Task: estimate the DFT-r2SCAN result for Zr12AgIn3 [P4/mmm].
Answer: Bader volume averaged over Zr sites 20.0 Å3, Bader volume averaged over Ag sites 26.8 Å3 and Bader volume averaged over In sites 28.5 Å3

Task: estimate the r2SCAN+U result for rubidium chromium oxide (RbCr3O8) [C2/m].
Answer: Bader volume averaged over Rb sites 26.1 Å3, Bader volume averaged over Cr sites 7.4 Å3 and Bader volume averaged over O sites 16.4 Å3

Task: estimate the DFT-r2SCAN result for V4AlGeC2 [P-6m2].
Answer: Bader volume averaged over V sites 9.6 Å3, Bader volume averaged over Al sites 17.0 Å3, Bader volume averaged over Ge sites 17.8 Å3 and Bader volume averaged over C sites 10.6 Å3

Task: estimate the r2SCAN+rVV10 result for C2H2N4O12 [P21/c].
Answer: Bader volume averaged over C sites 5.1 Å3, Bader volume averaged over H sites 4.5 Å3, Bader volume averaged over N sites 6.0 Å3 and Bader volume averaged over O sites 14.3 Å3

Task: estimate the DFT-r2SCAN result for titanium tantalum germanide (Ti2TaGe2) [P4/mbm].
Answer: Bader volume averaged over Ti sites 10.7 Å3, Bader volume averaged over Ta sites 19.3 Å3 and Bader volume averaged over Ge sites 19.6 Å3

Task: estimate the DFT-r2SCAN result for stenonite (Sr2Al(CO3)F5).
Answer: Bader volume averaged over Sr sites 16.4 Å3, Bader volume averaged over Al sites 3.0 Å3, Bader volume averaged over C sites 3.2 Å3, Bader volume averaged over O sites 15.0 Å3 and Bader volume averaged over F sites 14.0 Å3

Q: What does r2SCAN+rVV10 give for Cs3H2I [P-3m1]?
A: The Bader volume averaged over Cs sites is 42.5 Å3, the Bader volume averaged over H sites is 22.1 Å3 and the Bader volume averaged over I sites is 58.6 Å3.

Q: What does r2SCAN+rVV10 give for RbIn5Br6 [C2/m]?
A: The Bader volume averaged over Rb sites is 28.8 Å3, the Bader volume averaged over In sites is 31.9 Å3 and the Bader volume averaged over Br sites is 40.5 Å3.